{"formula": "amorphous indium gallium oxide with an atomic In:Ga ratio of 1:5", "case": "O atom (bonded to 2 Ga; 3.95 Å from the defect) at interstitial H (charge -1; as a hydroxyl; nearest metals Ga at 2.4 Å, Ga at 2.5 Å, Ga at 2.5 Å, Ga at 2.7 Å and Ga at 2.8 Å)", "xc": "r2SCAN", "remark": "such values missed their lab check; a learned potential made the glass; metals trap two of the electrons, and in HSE06 such forms are almost never as stable as charge +1", "electric quadrupole coupling constant C_Q of the O-17 nucleus [MHz]": -6.13, "η_Q": 0.84}
{"formula": "product complex (PC) for the ligand exchange TaHF4(g) + SiH4(g) → TaH2F3(g) + SiH3F(g)", "case": "in the singlet electronic state", "xc": "ωB97X-D3(BJ)", "Ta-F bond length (bond that breaks during the reaction) [Å]": 2.40, "Mayer bond order of the reaction's scissile Ta–F bond": 0.18, "Si-H bond length (bond that breaks during the reaction) [Å]": 2.54, "Mayer bond order of the reaction's scissile Si–H bond": 0.04, "separation of the tantalum and hydrogen atoms between which the reaction forms a bond [Å]": 1.77, "MBO(Ta–H) for the bond formed during the reaction": 0.92}
{"formula": "TiAl", "sg": "P4/mmm", "case": "Cl trapped at a vacancy of Al, Cl next to 4 Ti and 4 Al", "xc": "r2SCAN", "remark": "run without spin, though r2SCAN would give the crystal moments; rough, from a coarse k-mesh", "V_rel [Å³]": 6.8}
{"formula": "the gas-phase protolysis Rh(hfac)(CO)2 + HCOOH → Rh(HCOO)(CO)2 + Hhfac", "case": "Hhfac: hexafluoroacetylacetone (enol), hfac: hexafluoroacetylacetonate", "xc": "r²SCAN-D4//ωB97X-D3(BJ)", "remark": "the same calculation in ωB97M-V missed its lab check on transition metals' reaction enthalpies", "molar reaction enthalpy Δ_rH at T = 298 K [kJ mol⁻¹]": 50.7}
{"formula": "m-HfO2", "case": "La-for-Hf substitution next to a S-for-O substitution (La(Hf)–S(O)), charge 0, spin 1/2, on the O site with 3 Hf at a mean 2.08 Å, about C1 symmetry, nucleus: Hf with 6 O at 2.04 to 2.24 Å and 1 S at 2.45 Å, 2.45 Å from the atom with the most spin", "xc": "DD-PBE0 on HSE06 geometries", "remark": "this charge is never the stable one", "integrated spin magnetization in the atom's Voronoi volume [electrons]": 0.011}
{"formula": "HMe-amd adsorbed on Al-terminated Ni2Al3(10-11)", "case": "HMe-amd: N,N'-dimethylacetamidine", "xc": "detailed balance with unit sticking on RPBE//rev-vdW-DF2", "remark": "the same calculation in rev-vdW-DF2 missed its lab check on binding energies", "log10(k_d/s⁻¹) for desorption at 200 °C": 7.3, "log10(k_d/s⁻¹) for desorption at 300 °C": 9.5, "log10(k_d/s⁻¹) for desorption at 400 °C": 11.1}
{"formula": "cleavage of the gallium-nitrogen (Ga-N) bond of the GaN model cluster GaCl2(H2O)-NHGa(OH)2(H2O) by H2O2 in water, the O-O bond of H2O2 remaining whole", "case": "plus 3 explicit H2O, etchant conc. 1 M, route beginning with attachment of the incoming group to the metal", "xc": "r²SCAN-D4/SMD//B3LYP-D4", "remark": "this method missed its lab check; the change with temperature is unreliable; the metal has fewer neighbors than in many solids, so may react far more easily than its film; the metal may hold too few waters; ωB97M-V's barriers on metals are below measured ones; forms with a further bridge, which can be much lower, were left out", "per-bond log10 TST rate (rate in s⁻¹) for 1 M etchant at T = 80 °C": 2.6}
{"formula": "antipolar o-Hf0.5Zr0.5O2 (Pbca) with 3.12% of cation sites occupied by Ca and 6.25% by Ta", "case": "fully relaxed, single Zr15Hf14Ta2CaO64 SQS", "xc": "r2SCAN", "remark": "not checked against measurements", "relative energy with respect to the ferroelectric Pca2_1 phase [meV per formula unit]": -13.5}